DFT results

rev-vdW-DF2 predicts that the reaction SiCH3* → CH3* + Si* on Si-terminated HfSi(210) (axes b < c < a) (remark: not checked against measurements) has a ΔE_rxn (species adsorbed separately) of 0.18 eV. r2SCAN gives an H atom (neighbours Zn at 1.61 Å (which has 3 O), Zn at 1.66 Å (3 O); nearest O at 2.54 and 2.55 Å) at an O vacancy holding one H (charge 0; as H on metal; the missing O was bonded to 2 In and 2 Zn; nearest metals Zn at 1.8 Å, Zn at 2.1 Å, In at 2.5 Å, In at 2.8 Å and In at 3.1 Å) in amorphous ternary oxide containing indium and zinc in a mole ratio of 2 to 1 (remark: not checked against measurements; a learned potential made the glass; it may ionize in a larger cell; this form is never the stable one in HSE06) a one-third of the trace of the ¹H hyperfine tensor of 37.7 MHz, a ¹H hyperfine interaction along the principal axis of weakest coupling of 35.6 MHz, an intermediate-magnitude principal value of the ¹H hyperfine tensor of 35.9 MHz and a principal ¹H hyperfine coupling constant of greatest magnitude of 41.6 MHz.